Calculated properties

rhombohedral Ge3Si (R3m), +3.6% [0001]/[11-20] shear strain
functional: PBEsol
remark: without LO-TO splitting
highest Γ-point phonon frequency: 398 cm⁻¹